1. corundum (Al2O3), (H_i + Zr_Al) complex, defect charge -1, C3 point symmetry: HSE06 at r2SCAN's lattice H–Al bond length at the defect 1.688 angstrom